Calculated properties

Within SevenNet-0 (machine-learned potential), P incorporated on the Se sublattice (PSe) in Ca6 N1 Pb2 Se1 (Fm-3m) (1-in-4 replacement) is found to have an energy of substitution of 1.1 eV.
Within PBE+D3(BJ), In incorporated on the Ga sublattice (InGa) (next to 4 As) in As2 Ga3 Sb1 (I-4m2) (1-in-15 replacement) is found to have an energy of substitution of 0.2 eV.
Within rev-vdW-DF2, Pb incorporated on the Sb sublattice (PbSb) in Ge2 Sb1 Te5 Y1 (P3m1) (1-in-4 replacement) (remark: doubtful) is found to have an energy of substitution of -0.2 eV.
Bi incorporated on the Se sublattice (BiSe) (site 3 of 5) in Se5 Te1 (P1) (1-in-25 replacement) was studied in GGA-PBEsol, where its energy of substitution equals -0.2 eV.
As incorporated on the Si sublattice (AsSi) in ordered PdNiSi0.5Ge1.5 (Pm) (1-in-4 replacement) was studied in r²SCAN, where its energy of substitution equals 0.4 eV.
I substituting for Se (site 1 of 2) in Sn3S2Se4 (P-3m1) (1 in 16) was studied in r2SCAN+D3(BJ), where its energy of substitution equals 0.1 eV.
As incorporated on the P sublattice (AsP) (site 4 of 4) in Ga3 P2 Sb1 (P3m1) (1-in-12 replacement) was studied in GGA-PBE, where its energy of substitution equals 0.1 eV.
Within GGA-PBE, N incorporated on the P sublattice (NP) (next to 2 Al and 2 Ga) in Al1 As1 Ga2 P2 (Imm2) (1-in-10 replacement) is found to have an energy of substitution of 0.5 eV.
Within GGA-PBEsol, V substituting for Sn in SnSi2O6 (C2) (1 in 4) (remark: doubtful) is found to have an energy of substitution of -2.2 eV.
S incorporated on the Cl sublattice (SCl) (site 3 of 3) in Cl6 Cs5 Rb1 (P-3m1) (1-in-18 replacement) was studied in GGA-PBE (remark: doubtful: it includes the strain energy of another functional's geometry), where its energy of substitution equals 3.4 eV.
Within PET-OMAD-S (machine-learned potential), As substituting for P (next to 3 Ga and 1 In) in InGa2P3 (Cm) (under -3.6% of biaxial strain in the (11-20) plane ({110} on the underlying cubic axes), 1 in 12) is found to have an energy of substitution of 0.2 eV.
Within GGA-PBEsol, As incorporated on the S sublattice (AsS) in lead(IV) sulfide (PbS2) (I4/mcm) (1-in-16 replacement) (remark: doubtful) is found to have an energy of substitution of 0.8 eV.
Ge incorporated on the In sublattice (GeIn) (site 3 of 3) in Al1 Ga2 In3 N6 (P3m1) (1-in-9 replacement) was studied in GGA-PBEsol, where its energy of substitution equals -0.6 eV.
Within GGA-PBEsol, Sb incorporated on the Si sublattice (SbSi) in copper zinc silicon selenide (Cu2ZnSiSe4) (I-4) (1-in-4 replacement) is found to have an energy of substitution of 1.5 eV.
Within r²SCAN, O incorporated on the N sublattice (ON) (next to 4 Ga) in ordered Ga1.5Al0.5NP (Cm) (1-in-8 replacement) is found to have an energy of substitution of -1.3 eV.
Within r²SCAN, Ru incorporated on the Mo sublattice (RuMo) (site 1 of 2) in molybdenum mononitride (MoN) (P63/mmc) (1-in-16 replacement) (remark: doubtful: it includes the strain energy of another functional's geometry) is found to have an energy of substitution of 2.6 eV.